formula	space group	case	functional	remark	result	measured
Ag3Cu3Sn2 intermetallic	Pm, No. 6	-3% biaxial strain parallel to (001)	DFT (PBEsol)	-	atomic volume 16 Å³ per atom	-
AlNbAs2I2	-	free-standing 2D crystal	HSE06@PBE	-	theoretical band gap 1.2 eV	-
Pt3Ni12Al intermetallic	P4/mmm, No. 123	-	DFT (PBE)	-	maximum atom-resolved spin moment 0.760 μ_B	-
ordered AlP0.875As0.125	Cm, No. 8	-	GLLB-SC	doubtful	directionally averaged hole effective mass (harmonic mean) 0.362 mₑ	-
Zn3SeTe2	P-3m1, No. 164	-	DFT (PBEsol)	-	atomic volume 21 Å³ per atom	-
GaZn2	I4/mmm	-	LAK	doubtful: the k-mesh, or the interpolation on it, may be too coarse	density of states N(E) averaged over approximately EF ± 0.2 eV 0.258 states/eV per atom	-
Au4InAg intermetallic	R3, No. 146	+1% biaxial strain parallel to (0001)	DFT (PBEsol)	-	atomic volume 18 Å³ per atom	-
Pb11Bi intermetallic	Pmm2, No. 25	uniaxially strained by +0.8% along [001]	DFT (PBEsol)	doubtful: the k-mesh, or the interpolation on it, may be too coarse	lattice parameter a 3.466 Å; lattice parameter b 17.08 Å; length of lattice vector c 6.061 Å; avg. NN distance rNN 3.460 Å; minimum first-shell distance around Bi 3.466 Å; longest Bi bond length in the first coordination shell 3.576 Å	-
Hf2Zr2C3N	R3m, No. 160	-	DFT (PBEsol)	doubtful: it includes the strain energy of another functional's geometry	ΔHf -1.3 eV/atom	-
InAlO3	P63/mmc	on the lattice of InGaO3	PBE0	-	theoretical lowest direct bandgap 4.584 eV	-
SiO2 (silica)	Fd-3m, No. 227	uniaxially strained by +2.4% along [001]	PBE+D3(BJ)	-	theoretical band gap 5.3 eV	unstrained SiO2 (phase not stated): band gap = 9.0 eV (300 K)
ordered Zr0.5Ti0.5PdSn	P-4m2, No. 115	external pressure of 6 GPa	DFT (PBEsol)	without LO-TO splitting	highest phonon wavenumber at q = 0 (without LO–TO splitting) 247 cm-1	-
SiZrSnS6	P3m1, No. 156	-	SCAN	doubtful: it includes the strain energy of another functional's geometry	ΔHf -0.5 eV/atom	-
SrAl2Si2 (strontium aluminum silicide)	P-3m1, No. 164	-	r2SCAN meta-GGA	-	atomic volume 23 Å³ per atom	-
Rb2TeO3 (rubidium tellurite)	C2/m, No. 12	+2% biaxial strain parallel to (010)	DFT (PBEsol)	-	E_strained − E_unstrained 1.665 meV/atom; mean in-plane normal stress in the tension-positive convention 0.671 GPa	-
rock-salt GeSe	Fm-3m	-	CHGNet 0.3.0 (machine-learned potential)	-	Voigt–Reuss–Hill shear modulus 14.69 GPa; Young's modulus E in the Hill approximation 39.61 GPa; elastic constant C11 118.7 GPa; elastic constant C12 5.97 GPa; elastic constant C44 3.10 GPa; Poisson's ratio (Voigt–Reuss–Hill average) 0.348	-
In2CTe	R3m, No. 160	-1% biaxial strain parallel to (0001)	MACE-MPA-0 (machine-learned potential)	-	frequency of the lowest Γ-point optical mode (negative values denote imaginary frequencies) 46.98 cm-1	-
NbWSi4 (niobium tungsten silicide)	Amm2, No. 38	+1.2% biaxial strain parallel to (010)	DFT (PBEsol)	-	atomic volume 14 Å³ per atom	-
zinc-blende mercury telluride	-	constrained to the CdTe lattice	r2SCAN meta-GGA	-	avg. NN distance rNN 2.840 Å; ⟨d⟩ from the Hg site to its 4 NNs 2.840 Å	-
CrAs	Pnma	-0.8% biaxial strain in the (100) plane	DFT (PBE)	-	longest As bond length in the first coordination shell 2.570 Å	-
Zr4CN3	Pmmm, No. 47	constrained to the Ti4CN3 lattice	DFT (PBEsol)	-	avg. NN distance rNN 2.108 Å; ⟨d⟩ from the Zr site to its 6 NNs 2.113 Å	-
HfSi3O8	P2, No. 3	-0.75% biaxial strain parallel to (001)	DFT (PBE)	doubtful	directionally averaged hole effective mass (harmonic mean) 1.894 mₑ	-
LaScIn2O6 (lanthanum scandium indium oxide)	P-3m1, No. 164	-	MACE-MPA-0+D3(BJ) (machine-learned potential)	-	atomic volume 14 Å³ per atom	-
CrTiCN	R3m, No. 160	-3% biaxial strain parallel to (0001)	SevenNet-l3i5 (machine-learned potential)	-	E_strained − E_unstrained 27.37 meV/atom; mean in-plane normal stress in the tension-positive convention -15.41 GPa	-
SnGa2O4	Ama2	-	DFT (PBEsol)	-	crystallographic density Dx 5.164 g/cm^3; avg. NN distance rNN 1.885 Å; lattice parameter a 8.441 Å; lattice parameter b 9.488 Å; length of lattice vector c 5.174 Å; ⟨d⟩ from the Sn site to its 3 NNs 2.208 Å	-
CaTiAsI	Pmm2, No. 25	-	HSE06 hybrid DFT	-	theoretical band gap 0.0 eV	-
NaLaPb2O6 (sodium lanthanum lead oxide)	P4/mmm, No. 123	-	MACE-MPA-0 (machine-learned potential)	-	frequency of the lowest Γ-point optical mode (negative values denote imaginary frequencies) -123.8 cm-1	-
CoCuSi2 (cobalt copper silicide)	Pmn21, No. 31	-	rSCAN	doubtful: it includes the strain energy of another functional's geometry	ΔHf -0.1 eV/atom	-
WSTe	P-3m1, No. 164	-	PBE+D3(BJ)	-	atomic volume 21 Å³ per atom	-
NaBaCeAsO6	F-43m	-	DFT (PBEsol)	doubtful	directionally averaged hole effective mass (harmonic mean) 1.643 mₑ	-
cubic diamond (carbon)	-	external pressure of 6 GPa	r2SCAN meta-GGA	-	theoretical band gap 4.4 eV	C (diamond, Fd-3m) at ambient pressure: band gap = 5.5 eV (300 K)
ordered Hf0.5Zr0.5N	P4/mmm, No. 123	-	PET-OMAD-S (machine-learned potential)	-	frequency of the lowest Γ-point optical mode (negative values denote imaginary frequencies) 171.8 cm-1	-